Simulation summary

C_3≡C• centre near the SiO2/diamond(111) interface, 0.7 Å into the diamond from interface 1, total charge 0, reaction: C• + HF → C-F + H by HSE06 (remark: one path at one site in one model; not checked against measurements) → energy of the initial state relative to the neutral dangling bond alone and HF in the gas -0.02 eV, energy of the transition state relative to the neutral dangling bond alone and HF in the gas 3.22 eV, energy of the final state relative to the neutral dangling bond alone and HF in the gas 2.15 eV, reaction energy from separated reactants to separated products 2.03 eV